With rVV10, we obtain for AcF2I (P-3m1) (-2.4% uniaxial strain along [1-100]) (remark: without LO-TO splitting) an ω_max(Γ) of 340 cm⁻¹.
With TM, we obtain for monoclinic BaAg2SnS2Se2 (C2) (-2% (001) biaxial strain) a computed minimum direct energy gap of 0.604 eV.
Calculations on trigonal BaCa2As2 (P-3m1) with PBEsol yield an elastic stiffness c33 of 49.54 GPa, an elastic stiffness c44 of 30.34 GPa, a Voigt-Reuss-Hill Poisson ratio ν_VRH of 0.267, a longitudinal wave speed cL in a polycrystal of 4.193 km s⁻¹, a polycrystalline shear wave velocity of 2.366 km s⁻¹ and an elastic Debye temperature θD of 247.0 K.
With PBEsol, we obtain for HfTi2Ru3 (P4/mmm) a density of states within about 0.2 eV of the Fermi energy of 0.247 states/eV per atom, a VRH shear modulus G of 106.8 GPa, an aggregate Young's modulus Y (VRH) of 276.6 GPa, an elastic stiffness c11 of 418.6 GPa, an elastic stiffness c12 of 120.0 GPa and an elastic stiffness c13 of 132.5 GPa.